We ran r²SCAN on the substitutional-interstitial Ti-O pair (Ti on the Co site) in Co in Fm-3m (108-site cell, d_pair = 1.89 Å, 4 host neighbors in common, CN(O–Co) = 5) and found that its magnetic moment on the Ti atom is 0.58 μB and its magnetic moment on the O atom is 0.10 μB.